- Sc<sub>2</sub>Ni<sub>2</sub>Si(010) surface (space group C2/c), slab thickness = 7.5 Å: DFT (PBEsol) calculated energy band gap 0.00 eV